Mo/o-Hf₀.₅Zr₀.₅O₂/Mo stack in short circuit ((001)-oriented Pca2_1 film, (110)-oriented metal), N = 8 cation planes, ordered solid solution, bcc Mo coherently strained to the film, abrupt single-domain slab, P measured from cubic Fm-3m fluorite, one monolayer of W in place of the top electrode's first plane, polarized away from the top interface / RPBE on r2SCAN+rVV10 geometries (remark: the same calculation in HSE06 missed its lab check) / electron barrier (interface that the polarization points away from): 1.34 eV / electron barrier (interface that the polarization points toward): 1.42 eV / hole barrier (interface that the polarization points away from): 2.81 eV / hole barrier (interface that the polarization points toward): 2.73 eV
Si₀.₅Ge₀.₅(100)-(2×1):H (one H per dimer atom), etch step (*Ge)(*Si)Ge(OH)2 + H2O(g) → (*Si)Ge(OH)3 + *GeH (H2O breaking the Ge-Ge back bond; once the site has reacted with 1 H2O), Ge centre, initial d(Ge–O) = 1.79, 1.80 Å, d(Ge–Si) = 2.40 Å, d(Ge–Ge) = 2.44 Å, breaking the bond initially 2.44 Å long, 1.22 nm² cell / RPBE//r2SCAN+rVV10 (remark: r2SCAN+rVV10 missed its lab check on barriers; one random arrangement of the alloy) / activation barrier (from the adsorbed state): 1.74 eV / transition-state energy (relative to the separated reactants): 1.55 eV / reverse barrier: 0.77 eV
wurtzite GaN (space group P6₃mc, #186), calcium-iron pair (Ca_Ga–Fe_Ga), charge +1, spin 5/2, about Cs symmetry, nucleus: Ga with 4 N at 1.92 to 1.97 Å, 6.24 Å from the atom with the most spin, mean of 2 alike / DD-PBE0 on HSE06 geometries (remark: the ground state is unsure) / quadrupole coupling eQVzz/h of ⁶⁹Ga: 22.2 MHz / net spin on the atom (in its Voronoi cell): -0.007 electrons
scission of the germanium–oxygen bond in Ge(OH)F₂-OSiH₃ (a molecular model for the oxide of SiGe) by HCl in water, microsolvated by 3 additional H2O, c(preassociated etchant) = 1 mol/L, associative path / LC-ωPBE-D3(BJ)/SMD//B3LYP-D4 (remark: this method missed its lab check) / Gibbs energy of the reactant complex relative to the separated reactants (25 °C): 23.4 kJ/mol / Gibbs energy of the first transition state relative to the separated reactants (Ge-Cl forms, 25 °C): 26.6 kJ/mol / Gibbs energy of the first intermediate relative to the separated reactants (adduct, 25 °C): -6.5 kJ/mol / Gibbs energy of the second transition state relative to the separated reactants (Ge-O forms and H transfer, 25 °C): 10.8 kJ/mol / Gibbs energy of the second intermediate relative to the separated reactants (adduct, 25 °C): -15.5 kJ/mol / Gibbs energy of the third transition state relative to the separated reactants (2 H transfers, 25 °C): 9.0 kJ/mol
ScAl₃ (space group Pm-3m, #221), freestanding 3.07 nm (111) film, 13 atomic planes, ordered array of 3.5 F adatoms per nm² on the upper surface, at 300 K, current flow in the [1-21] direction / r²SCAN (remark: not checked against measurements) / ballistic conductance per width: 13.8 G₀/nm / ballistic conductance per cross-sectional area: 0.349 ×10¹⁵ S/m² / ratio to the bulk's ballistic conductance per area: 0.621 / ratio to the bulk's conductivity (at the same constant relaxation time): 0.398 / ratio to the clean film's ballistic conductance (along the same crystal direction): 0.954
monoclinic HfO₂, lanthanum-copper pair (La_Hf–Cuᵢ), spin magnetic moments of 1 and 0 μB in charge states +1 and 0, respectively / DD-r2SCAN (remark: one vibration describes it poorly; the host also self-traps holes; such barriers missed their lab check, and real ones can be far lower) / Marcus capture barrier (hole capture at charge 0): 0.37 eV
reaction Cu(hfac)(cod)* + H* → Cu(cod)* + Hhfac* on Al-terminated θ-CuAl2(001) precovered with 13.7 H per nm², 1.83 nm² cell, Hhfac: hexafluoroacetylacetone (enol), cod: 1,5-cyclooctadiene, hfac: hexafluoroacetylacetonate / optB88-vdW//rev-vdW-DF2 (remark: the same calculation in rev-vdW-DF2 missed its lab check on clean surfaces' barriers; the surface itself rearranges; the layer rearranges into a higher form than its reference, and a lower one may exist; may include a further rebuilding of the surface; the clean surface was searched harder than the layer; only an estimate, as no saddle converged; it binds differently on the clean surface; the clean surface's cell may differ in width; the clean surface's value is doubtful) / energy of the transition state less that on the clean surface, both relative to the gas: 1.28 eV
aqueous-phase oxidation of Si(OH)-Si at its Si-Si bond (corner site, H-passivated Si10 cluster, (111) model) by H₂O₂ with NH₃, microsolvated with 3 more H2O, 1 mol/L etchant, pre-formed etchant complex, alternative route, oxidation in several steps / LC-ωPBE-D3(BJ)/SMD//B3LYP-D4 (remark: this method missed its lab check) / Gibbs energy barrier at 25 °C (largest rise from the reactants or any minimum reached first): 93.3 kJ/mol
KNbO₃ perovskite, R3m phase, (111) film, biaxial strain of -2%, a ≤ b ≤ c in pseudocubic notation / r2SCAN+rVV10 (remark: this method missed its lab check; the cell is polar, so this may be a frozen ferroelectric's response; r2SCAN+rVV10 missed a lab check of how strain shifts anatase's soft mode) / soft-mode frequency along a: 187 cm-1 / soft-mode frequency along b: 187 cm-1 / soft-mode frequency along c: 187 cm-1 / soft-mode share of the ionic permittivity along a: 0.52 / soft-mode share of the ionic permittivity along b: 0.52 / soft-mode share of the ionic permittivity along c: 0.52
ZrHfO₄ (space group Pc, #7), scandium-titanium pair (Sc_Hf–Ti_Hf), polar orthorhombic phase, Hf and Zr in alternate (001) planes, charge 0, spin 1/2, about C1 symmetry, nucleus: Sc with 7 O at 2.10 to 2.32 Å, part of the defect, 2.16 Å from the atom with the most spin / PBEsol on HSE06 geometries (remark: a lower, rearranged state exists) / net spin on the atom (in its Voronoi cell): -0.009 electrons
amorphous In-Ga-Zn oxide (In:Ga:Zn = 5:1:6), O atom (bonded to 2 In and 2 Zn; 3.93 Å from the defect) at interstitial H (charge +1; as a hydroxyl; nearest metals Zn at 2.5 Å, Zn at 2.5 Å, Zn at 2.5 Å, Zn at 2.6 Å and Zn at 2.8 Å) / LAK on r2SCAN geometries (remark: such values missed their lab check; a learned potential made the glass; includes a lasting rearrangement of the glass) / quadrupole coupling C_Q of ¹⁷O: 3.92 MHz
Si-I, indium-chromium pair (In_Si–Crᵢ), charge 0, spin 5/2, about C3v symmetry, nucleus: Si with 4 Si at 2.32 to 2.42 Å and 1 Cr at 2.50 Å, 2.5 Å from the atom with the most spin, mean of 3 alike / r2SCAN on HSE06 geometries (remark: the isotropic part lacks core polarization) / isotropic ²⁹Si hyperfine coupling a: 7.81 MHz / axial ²⁹Si hyperfine coupling b (A∥ = a + 2b): 0.82 MHz
hydrogen loss from adsorbed NH₃ (NH₃* → NH₂* + H*) on the Rh(111) slab carrying 1.9 preadsorbed C5H4Me groups per nm², supercell area of 1.57 nm² / optB88-vdW//rev-vdW-DF2 (remark: the same calculation in rev-vdW-DF2 missed its lab check on clean surfaces' barriers; the clean surface's cell may differ in width) / energy of the transition state less that on the clean surface, both relative to the gas: 0.14 eV
Ti(0001) bearing 3.4 terrace I per nm², etch step *TiI + *I → TiI2(g) (the Ti is an adatom, and takes I from the terrace), 1.19 nm² supercell / rev-vdW-DF2//r2SCAN+rVV10 (remark: not checked against measurements; its electronic state is in doubt; r2SCAN+rVV10's magnetism here may be an artefact; the open-shell product is less sure) / reaction energy (to the separated products): 5.47 eV / desorption energy of the gaseous product (from its lowest adsorbed form found): 5.69 eV
β-Si3N4(0001) with 6.0 NH2 and 6.0 NH per nm², reaction N-H* + V(NMe2)4 → N-V(NMe2)3* + HNMe2 (first ligand exchange), 1.50 nm² cell / rev-vdW-DF2//r2SCAN+rVV10 (remark: r2SCAN+rVV10 missed its lab check on barriers) / activation barrier (from the adsorbed state): 1.42 eV / transition-state energy (relative to the separated reactants): 0.91 eV / reverse barrier (from the adsorbed products): 0.12 eV
Ga₂O₃ (space group R-3c, #167), corundum-type, under pure shear stress along [-1100] on (0001) / RPBE (remark: not checked against measurements; in r2SCAN an instability sets in before the peak) / engineering shear strain at the peak stress: 19.1 %